Crystal  Symmetry  Case  Theory  Remark  net spin moment [Bohr magnetons per atom]  experiment
Sn2NiF6  P-3, no. 147  spins alternating (10-10) planes  B3LYP  -  0.00  -
BiFeO3  P4mm, no. 99  -  MGGAC  -  0.00  BiFeO3 (perovskite): saturation moment per atom = 0.01 μB (in a saturating field, 5 K, weak ferromagnetism of canted antiferromagnet, epitaxial film, SQUID magnetometry)
VSn4Te10  P-3m1, no. 164  -1% uniaxial strain along [11-20]  HSE06+D3(BJ)  -  0.12  -
Ir2CoPt  P4mm, no. 99  spins 90° spiral  DFT (LDA)  -  0.00  -
Ta4VFe5  P4/mmm  -  optB86b-vdW  -  0.45  -
Ba2FeCoO6  Fm-3m  -  DFT-PBEsol  -  0.63  -
Mn2V3AlS8  R-3m, no. 166  on the lattice of Mn2Cr3AlS8  DFT-HSE06  -  0.29  -
Mn3Co2Ni7  Pmmm, no. 47  at 4 GPa  DFT-PBEsol  -  1.08  -
CoNi2Cu2Al5  P4mm, no. 99  -  MS1  -  0.09  -
CmS2  Fm-3m, no. 225  -  DFT-PBEsol  -  2.00  -
PtFe2CoNi  P4mm, no. 99  -  DFT-r2SCAN  -  1.75  -
FeI4  I-42m  -  DFT (LDA)  -  0.80  -
UAuP2  I4/mmm, no. 139  -  DFT-r2SCAN  doubtful  0.38  -
Mg2MnSe3  Imm2, no. 44  at 4 GPa  DFT (LDA)  -  0.83  -
Mn2Co3Si  P6_3/mmc, no. 194  -  SOGGA  -  1.53  -
Sc4CoAg3  P4/mmm, no. 123  -  DFT-r2SCAN  -  0.08  -
VCu7  Fm-3m, no. 225  -  HISS  -  0.37  -
Ni3Co4Al  P4/mmm  -  DFT (LDA)  -  0.93  -
MgErCu2  Fm-3m, no. 225  -  DFT-r2SCAN  not the ground state  0.75  -
dhcp Co  -  spins ferromagnetic  DFT-PBEsol  -  1.59  Co (phase not stated): saturation moment per atom = 1.71 μB (bulk crystalline)
MnRu  Pm-3m  on the lattice of MnFe  DFT-r2SCAN  -  1.55  -
Fe3Pd5  P4/mmm, no. 123  -  MS0  -  1.39  -
Mn2ZnAu3  Cmmm, no. 65  -  DFT-r2SCAN  -  0.00  -
Zr2CrWTa4C8  P-1  +3% biaxial strain in the (001) plane  DFT-HSE06  -  0.15  -
LuNi5  P6/mmm, no. 191  -  DFT-r2SCAN  -  0.32  -
Fe6PtPdNi2  P4mm  -  TM  -  1.85  -
WCoNi6  P4/mmm  -  AM05  -  0.34  -
MnFeGe  Pmmn  at 8 GPa  LDA (VWN)  -  1.56  -
PuSe2  P4/nmm, no. 129  -  PBEsol+SOC  -  1.54  -
MgV2O4  I41/amd  at 2.5 GPa  DFT-r2SCAN  -  0.00  -
CaMn2Sb2  P-3m1, no. 164  +3% biaxial strain in the (0001) plane, other dimensions held  DFT (LDA)  not the ground state  1.59  -
Sr2MnWO6  P2_1/c, no. 14  +1.6% biaxial strain in the (100) plane  r2SCAN+rVV10  not the ground state  0.50  -